Compound	Space group	Theory	High-frequency dielectric constant ε_∞ (r2SCAN)
calcium zirconium vanadium oxide CaZrV2O8	I-4m2	r²SCAN	4.39